PBEsol predicts that Fe2Co (P-3m1) (+3% biaxial strain in the (0001) plane) has a mean density of states in a window of roughly ±0.2 eV centred on E_F of 0.453 states/eV per atom, a spin polarization ratio near the Fermi energy of -19.79 %, a maximum site-projected spin moment of 2.726 μB, an energy relative to the unstrained structure of 27.33 meV per atom and an avg. in-plane stress (+ = tension) of 12.54 GPa.
MACE-MPA-0 (machine-learned potential) gives MgSnTe2 (R-3m) a cell volume per atom of 29.9 Å^3/atom.
evGW@r2SCAN predicts that ordered Sn0.5Ge0.5O2 (I-4m2) (-0.8% biaxial strain in the (001) plane) has a calculated bandgap of 4.16 eV.
HISS gives Zr6CB5 (P4/mmm) (on the lattice of Zr6CN5) a mean density of states in a window of roughly ±0.4 eV centred on E_F of 0.371 states/eV per atom.
r2SCAN+D3(BJ)-ATM gives La2Hf2O7 (C2/m) a formation enthalpy of -3.69 eV per atom.
HSE06 gives lanthanum fluorosulfide (LaSF) (P-6m2) a calculated lowest direct band-gap energy E_dir of 2.574 eV. Experimentally, LaSF (tetragonal, PbFCl type, P4/nmm) has an optical gap of 3.0 eV (diffuse reflectance).
PBEsol gives CrSnO4 (P2_13) an elastic modulus C44 of 19.06 GPa, a Voigt-Reuss-Hill Poisson ratio ν_VRH of 0.229, a speed of sound (longitudinal, polycrystalline) of 3.516 km s⁻¹, a polycrystalline shear wave velocity of 2.086 km s⁻¹ and a Debye temperature from elastic wave velocities of 284.1 K.
r2SCAN predicts that Y6MoO12 (R-3) (+4.5% shear strain between [11-20] and [1-100]) has a mean nearest-neighbour distance of 2.092 Å, a shortest O–X distance (X in the first shell) of 1.918 Å and a maximum distance from O to its first-shell neighbors of 2.290 Å.
PBEsol predicts that Ag2BC2 (I4/mmm) has a lowest zone-centre optic mode frequency (negative when imaginary) of 32.24 1/cm.
AM05 predicts that ordered In0.2Ga0.8As0.2Sb0.8 (R3m) has a mean density of states in a window of roughly ±0.2 eV centred on E_F of 0.044 states/eV per atom.
TASK predicts that AgCuF6 (R-3) (-1.2% biaxial strain in the (11-20) plane) has a calculated bandgap of 0.78 eV.
r2SCAN+rVV10 predicts that BaCoNiP2 (I-4m2) has a formation enthalpy of -0.88 eV per atom.
HSE06 predicts that BaCa2Sb2 (P-3m1) has a calculated bandgap of 1.75 eV.
r2SCAN gives CuNiCo4 (F-43m) (on the lattice of TiNiCo4) a mean nearest-neighbour distance of 2.451 Å and an average distance from the Cu site to its 16 nearest neighbors of 2.752 Å.
HSE06 gives double perovskite Ba2ScNbO6 (Fm-3m) a calculated bandgap of 4.23 eV.
HSE06 predicts that CdCo2P2 (I4/mmm) (remark: without LO-TO splitting) has a highest-frequency Γ mode without LO–TO splitting of 519 1/cm.
r2SCAN predicts that GaAl2As3 (I-4m2) (at 1 GPa) has a cell volume per atom of 22.5 Å^3/atom.
vdW-DF-C09 predicts that LaLuZrGa2 (F222) (remark: doubtful: it includes the strain energy of another functional's geometry) has a mixing energy relative to LaLu2Ga2 and LaZr2Ga2 in the I4/mmm structure of 36.73 meV per atom.
PET-OMat-S (machine-learned potential) predicts that ScInSe2 (P6_3/mmc) (+2% biaxial strain in the (0001) plane) has a cell volume per atom of 26.5 Å^3/atom.
HSE06 gives Pb2MnTeO6 (Fm-3m) (on the lattice of Ba2MnTeO6) a magnetization M of 0.50 μB/atom.
revTPSS predicts that RbBrF2 (P6_3/mmc) has an average electron effective mass of 1.16 mₑ.
MS-B86bl predicts that YPt4Ag (F-43m) has a cell volume per atom of 17.5 Å^3/atom.
HSE06 gives La2PtTe (R-3m) a formation enthalpy of -1.53 eV per atom.
r2SCAN+rVV10 predicts that CuNiIn3 (P3m1) has a cell volume per atom of 18.0 Å^3/atom.